Calculated properties

tetragonal Ag5(PO4)Se (#129) | DFT-r2SCAN | E_above_hull 0.0 meV per atom | energy of cohesion 3.85 eV/atom | ρ 6.88 g cm⁻³
Mn2SiSe4 (Pnma) | DFT-r2SCAN | dNN(Si–Se) 2.26 Å | dNN(Mn–Se) 2.65 Å
Sc2Te3 (Immm), at 300 K | r2SCAN+rVV10 | lattice thermal conductivity along the a axis within a single 100 nm grain 3.9 W/m·K | lattice thermal conductivity along the b axis within a single 100 nm grain 4.5 W/m·K | c-axis κph within one 100 nm crystallite 1.6 W/m·K
monoclinic PtCr2O8 (#12), temperature: 300 K | r2SCAN+rVV10 | lattice component of thermal conductivity (κl) 3.7 W/m·K | lattice thermal conductivity κl in the absence of isotopic disorder 3.7 W/m·K | κph with boundary scattering for 100 nm grains 2.9 W/m·K | lattice thermal diffusivity 1.6 mm²/s | CV 2.31 MJ/(m³ K) | heat-capacity-weighted anharmonic phonon linewidth as a percentage of frequency 2.8
monoclinic KYGeS4 (#4), temperature: 600 K | r2SCAN+rVV10 | median group velocity of heat-carrying phonons along the direction of lowest thermal conductivity 1.3 km/s | median relaxation time of heat-carrying phonons along the lowest-κ direction 4.0 ps
tetragonal CsCuC2 (#131) | DFT-r2SCAN | mean phonon frequency ⟨ω⟩ for Cs atoms 50 cm-1 | mean phonon frequency ⟨ω⟩ for Cu atoms 164 cm-1 | mean phonon frequency ⟨ω⟩ for C atoms 624 cm-1
MgPt3(SO4)6 (R3) | DFT-r2SCAN | per-axis rms displacement of Mg atoms from equilibrium at 298 K 0.091 Å | per-axis rms displacement of Pt atoms from equilibrium at 298 K 0.077 Å | per-axis rms displacement of S atoms from equilibrium at 298 K 0.082 Å | per-axis rms displacement of O atoms from equilibrium at 298 K 0.114 Å
ScVO3 (Pnma) | r2SCAN+U | per cent change in a-axis length for a unit-cell volume change of 1 per cent 0.18 | relative change in lattice constant b (%) for a volume expansion of 1% 0.57 | Δc/c (%) per 1% ΔV/V 0.25
V2O3(SeO4)2 (C2/c), electrons | r2SCAN with spin–orbit coupling | Seebeck coefficient at 900 K and a carrier concentration of 1e+18 cm⁻³ -765 uV/K | Seebeck coefficient at 900 K and a carrier concentration of 1e+19 cm⁻³ -567 uV/K | Seebeck coefficient at 900 K and a carrier concentration of 1e+20 cm⁻³ -368 uV/K | Seebeck coefficient at 900 K and a carrier concentration of 1e+21 cm⁻³ -171 uV/K
rhombohedral Cu3NbTe3S (#160) | r2SCAN and r2SCAN+rVV10 (remark: signs depend on the cell's orientation) | electronic EO coefficient r22^el -1.98 pm/V | electronic EO coefficient r33^el 0.73 pm/V | electronic EO coefficient r51^el -0.38 pm/V | electronic EO coefficient r13^el -0.34 pm/V
Ga2GeO4F2 (Pnma) | DFT-r2SCAN | heat capacity per unit mass at constant volume and 298 K 0.528 kJ/(kg K)
N-Nb2O5 (C2/m), holes | HSE06 with spin–orbit coupling (remark: The holes are so heavy that they may hop rather than move in bands, which the calculation assumes) | max. power factor/τ (T = 300 K) 4.2 ×10¹⁰ W/(m K² s) | max. power factor/τ (T = 600 K) 7.2 ×10¹⁰ W/(m K² s) | max. power factor/τ (T = 900 K) 11 ×10¹⁰ W/(m K² s)
orthorhombic PON (phosphorus oxynitride) (#24) | DFT-HSE06 | high-frequency dielectric constant 2.97 | refraction index 1.72 | refractive index anisotropy (Δn) 0.133 | below-bandgap Fresnel reflectance 0.071 | electronic polarisability 3.53 Å³ per formula unit
NaScCl4 (Pbcn) | r2SCAN+rVV10 | calculated band gap 4.2 eV
spinel MgRh2O4 | r2SCAN with spin–orbit coupling (remark: The undoped crystal's own electrons and holes change the coefficient by 10 μV/K or more up to 10¹⁸ per cm³ at 900 K, and the second set's often at heavier doping and lower temperature too. Those values hang on the gap, and on giving electrons and holes the same relaxation time. r2SCAN usually makes a gap too narrow. HSE06 gives these bands a gap of 3.12 eV; The holes are so heavy that they may hop rather than move in bands, which the calculation assumes) | thermopower S (undoped, T = 900 K) -872 uV/K
weberite-type Dy3TaO7 (#20), temperature: 300 K | DFT-r2SCAN | median mean free path of heat carriers 23 nm | median group speed of heat-conducting phonon modes 2.6 km/s | median lifetime of heat-carrying phonons 9.1 ps
NaZnP (P4/nmm) | DFT-r2SCAN | Fröhlich α (electrons) 0.735 | stabilisation energy of the electron polaron 26 meV | electron polaron effective mass 0.32 mₑ | valence-band Fröhlich constant 1.03 | E_bind of the hole polaron 37 meV | polaron-renormalised hole mass 0.56 mₑ
orthorhombic TaIrSi (#62) | r2SCAN with spin–orbit coupling (remark: The undoped crystal's own electrons and holes change the coefficient by 10 μV/K or more up to 10²¹ per cm³ at 300 K, up to 10²¹ at 600 K and up to 10²¹ at 900 K, and the second set's often at heavier doping and lower temperature too. Those values, of which some even have their sign reversed, hang on the overlap, and on giving electrons and holes the same relaxation time. HSE06 gives these bands no gap) | intrinsic electrical conductivity divided by the relaxation time at 300 K 59 ×10¹⁸ per Ω m s | intrinsic electrical conductivity divided by the relaxation time at 600 K 60 ×10¹⁸ per Ω m s | intrinsic electrical conductivity divided by the relaxation time at 900 K 61 ×10¹⁸ per Ω m s
rhombohedral ZnIn4P4S (#160), temperature: 300 K | r2SCAN+rVV10 | lattice thermal conductivity along the a axis 12 W/m·K | κL,b 12 W/m·K | κL,c 13 W/m·K
hexagonal Zr6CuBi2 (#189) | PBEsol with spin–orbit coupling | Drude plasma frequency in the a direction 1.8 eV | plasma frequency ωp along c 4.0 eV
3R-copper aluminum oxide, positive charge carriers (holes) | r2SCAN with spin–orbit coupling | Seebeck coefficient at 600 K and a carrier concentration of 1e+18 cm⁻³ 877 uV/K | Seebeck coefficient at 600 K and a carrier concentration of 1e+19 cm⁻³ 679 uV/K | Seebeck coefficient at 600 K and a carrier concentration of 1e+20 cm⁻³ 480 uV/K | Seebeck coefficient at 600 K and a carrier concentration of 1e+21 cm⁻³ 281 uV/K
cubic Ba2ZrTiO6 (#225), conduction-band electrons | r2SCAN with spin–orbit coupling | Seebeck coefficient at 900 K and a carrier concentration of 1e+18 cm⁻³ -767 uV/K | Seebeck coefficient at 900 K and a carrier concentration of 1e+19 cm⁻³ -569 uV/K | Seebeck coefficient at 900 K and a carrier concentration of 1e+20 cm⁻³ -371 uV/K | Seebeck coefficient at 900 K and a carrier concentration of 1e+21 cm⁻³ -180 uV/K
tetragonal La2BiN (#129) | r2SCAN with spin–orbit coupling (remark: The undoped crystal's own electrons and holes change the coefficient by 10 μV/K or more up to 10²⁰ per cm³ at 300 K, up to 10²⁰ at 600 K and up to 10²¹ at 900 K, and the second set's often at heavier doping and lower temperature too. Those values, of which some even have their sign reversed, hang on the overlap, and on giving electrons and holes the same relaxation time. r2SCAN can close a real gap. HSE06 gives these bands no gap) | intrinsic a-axis thermopower at 300 K -37 uV/K | intrinsic a-axis thermopower at 600 K -43 uV/K | intrinsic a-axis thermopower at 900 K -40 uV/K | thermopower S (undoped, c direction, 300 K) 64 uV/K | thermopower S (undoped, c direction, 600 K) 104 uV/K | thermopower S (undoped, c direction, 900 K) 135 uV/K
tetragonal Ga2Te3 (gallium(III) telluride) (#109), temperature: 600 K | r2SCAN+rVV10 | lattice thermal conductivity along the a axis within a single 100 nm grain 0.54 W/m·K | lattice thermal conductivity along the b axis within a single 100 nm grain 0.54 W/m·K | c-axis κph within one 100 nm crystallite 0.41 W/m·K